DFT results

formula	symmetry	case	functional	remark	result
Al2Ru	Fddd	under uniaxial strain of +1.5% in the [010] direction	LAK	-	strain energy 2.879 meV/atom; σ_uniaxial (tensile > 0) 4.361 GPa
Ra2NaO6Br	Fm-3m	biaxial ε∥ = -1.5%, (001) plane	PET-MAD-S 1.6+D3(BJ) (machine-learned potential)	-	strain energy 3.199 meV/atom; average in-plane stress (σxx + σyy)/2 (tensile > 0) -2.428 GPa
Ga3AlPSb3	Cm	+2% biaxial strain in the (010) plane	PBEsol	-	strain energy 7.758 meV/atom; average in-plane stress (σxx + σyy)/2 (tensile > 0) 2.315 GPa
ordered KCuSe0.25S0.75	Imm2	biaxial ε∥ = +1.2%, (010) plane	PET-OMAD-S+D3(BJ) (machine-learned potential)	-	strain energy 2.947 meV/atom; average in-plane stress (σxx + σyy)/2 (tensile > 0) 1.886 GPa
CoCaLiH6	F-43m	(110) biaxial strain, ε∥ = +2%, ε⊥ = 0	PBEsol	-	strain energy 2.342 meV/atom; average in-plane stress (σxx + σyy)/2 (tensile > 0) 2.155 GPa
thortveitite-type Sc2Si2O7	-	biaxial ε∥ = -1.2%, (001) plane	PBEsol	-	strain energy 2.463 meV/atom; average in-plane stress (σxx + σyy)/2 (tensile > 0) -2.896 GPa
Al2NP	R3m	biaxial ε∥ = -1.5%, (0001) plane	PET-OMat-S (machine-learned potential)	-	strain energy 4.184 meV/atom; average in-plane stress (σxx + σyy)/2 (tensile > 0) -3.074 GPa
ZnSrO2	R-3m	biaxial ε∥ = -2%, (10-10) plane	r2SCAN+D4	-	strain energy 6.651 meV/atom; average in-plane stress (σxx + σyy)/2 (tensile > 0) -2.853 GPa
Ba4P2O	Cmce	(001) biaxial strain, ε∥ = +1%, ε⊥ = 0	r2SCAN	-	strain energy 1.808 meV/atom; average in-plane stress (σxx + σyy)/2 (tensile > 0) 0.892 GPa
FrKI2	R-3m	-3% biaxial strain in the (0001) plane	PET-MAD-S 1.6 (machine-learned potential)	-	strain energy 3.203 meV/atom; average in-plane stress (σxx + σyy)/2 (tensile > 0) -0.350 GPa
SnSi5	Imm2	under uniaxial strain of -4.5% in the [001] direction	PBEsol	-	strain energy 13.71 meV/atom; σ_uniaxial (tensile > 0) -4.125 GPa
ordered Ga0.25Al0.75P0.5Sb0.5	R3m	under +3.6% shear between [11-20] and [1-100]	GAM	-	strain energy 3.559 meV/atom; shear stress τ 1.289 GPa
Bi2ScAlO6	R3	-0.75% biaxial strain in the (0001) plane	PBEsol	-	strain energy 1.459 meV/atom; average in-plane stress (σxx + σyy)/2 (tensile > 0) -2.570 GPa
CdAlSbSe	R3m	-2.4% biaxial strain in the (0001) plane	r2SCAN	-	strain energy 11.62 meV/atom; average in-plane stress (σxx + σyy)/2 (tensile > 0) -2.661 GPa
GaGeP	P3m1	+3% shear strain between [0001] and [11-20]	BLYP	-	strain energy 2.662 meV/atom; shear stress τ 1.223 GPa
CsCoS2	Immm	-2.4% uniaxial strain along [001]	MACE-MPA-0 (machine-learned potential)	doubtful: it relaxed to a cell whose proportions differ from the given one's by over 8%	strain energy 0.631 meV/atom; σ_uniaxial (tensile > 0) -0.283 GPa
β-TaNO	P21/c	+2% biaxial strain in the (001) plane	r2SCAN	-	strain energy 14.51 meV/atom; average in-plane stress (σxx + σyy)/2 (tensile > 0) 10.55 GPa
BiSbGeO5	Cm	under uniaxial strain of +2.4% in the [001] direction	r2SCAN	-	strain energy 2.999 meV/atom; σ_uniaxial (tensile > 0) 2.658 GPa
BiVO5	C2/c	biaxial ε∥ = -0.75%, (001) plane	PBEsol	-	strain energy 0.432 meV/atom; average in-plane stress (σxx + σyy)/2 (tensile > 0) -0.575 GPa
FeB-type HfSi	Pnma	under +1.12% shear between [010] and [100]	PET-MAD-S 1.6 (machine-learned potential)	-	strain energy 0.835 meV/atom; shear stress τ 1.458 GPa
Al4PAs3	P-4m2	+2% biaxial strain in the (001) plane	PET-MAD-S 1.6+D3(BJ) (machine-learned potential)	-	strain energy 5.818 meV/atom; average in-plane stress (σxx + σyy)/2 (tensile > 0) 2.085 GPa
IrDySi3	I4mm	uniaxial [100] strain of +2%, laterally clamped	PET-OMat-S (machine-learned potential)	-	strain energy 3.567 meV/atom; σ_uniaxial (tensile > 0) 3.214 GPa
Ge2Si	P3m1	-1.5% biaxial strain in the (0001) plane	Tersoff (force field)	-	strain energy 6.134 meV/atom; average in-plane stress (σxx + σyy)/2 (tensile > 0) -3.079 GPa
NbLiO2	P63/mmc	biaxial ε∥ = +1.6%, (11-20) plane	PET-OMat-S (machine-learned potential)	-	strain energy 4.275 meV/atom; average in-plane stress (σxx + σyy)/2 (tensile > 0) 4.285 GPa
InAl5As6	P-31m	uniaxial [1-100] strain of -3%, laterally clamped	PET-OMat-S (machine-learned potential)	-	strain energy 6.250 meV/atom; σ_uniaxial (tensile > 0) -3.507 GPa
Cs3F2Br	P-3m1	-3% biaxial strain in the (10-10) plane	PBEsol	-	strain energy 5.097 meV/atom; average in-plane stress (σxx + σyy)/2 (tensile > 0) -0.873 GPa
Sr3CaO4	Pm-3m	-1% uniaxial strain along [001]	PBEsol	-	strain energy 0.983 meV/atom; σ_uniaxial (tensile > 0) -1.848 GPa
Fe2YGeSi	I4mm	(001) biaxial strain, ε∥ = +1.5%, ε⊥ = 0	MACE-MPA-0 (machine-learned potential)	-	strain energy 4.683 meV/atom; average in-plane stress (σxx + σyy)/2 (tensile > 0) 3.123 GPa
Ga3InAs3N	Pm	under uniaxial strain of +3.6% in the [001] direction	N12	-	strain energy 9.546 meV/atom; σ_uniaxial (tensile > 0) 4.199 GPa
bronze-phase TiO2	-	under uniaxial strain of +1.5% in the [001] direction	LDA	-	strain energy 1.763 meV/atom; σ_uniaxial (tensile > 0) 3.253 GPa
ordered Mg0.25Hg0.75S0.5Te0.5	Pm	biaxial ε∥ = +0.8%, (001) plane	SevenNet-l3i5 (machine-learned potential)	-	strain energy 0.663 meV/atom; average in-plane stress (σxx + σyy)/2 (tensile > 0) 0.430 GPa
HgGeS	P3m1	biaxial ε∥ = +2.4%, (0001) plane	BEEF-vdW	-	strain energy 4.555 meV/atom; average in-plane stress (σxx + σyy)/2 (tensile > 0) 1.010 GPa